Computed values

- AlCu in P4/mmm, No. 123, under uniaxial strain of -0.75% in the [110] direction: DFT-PBEsol mean ε_trans 0.248 %
- Ba2BiTaO6 in I4/m, No. 87, under uniaxial strain of +1.2% in the [001] direction: DFT (LDA) mean ε_trans -0.357 %